Simulation summary

Within r2SCAN+rVV10, TiVO4 (001) (No. 51) (film 9.4 angstroms in thickness) is found to have a density of states within about 0.2 eV of the Fermi level of 0.308 states/eV per atom, a spin polarisation near the Fermi level of 100 % and a largest spin moment on one atom of 0.921 μB.
An isolated sheet of ordered ZrSe0.5Te1.5 (No. 164) (thickness of 3 layers) was studied in DFT-LDA, where its density of states within about 0.2 eV of the Fermi level equals 0.222 states/eV per atom.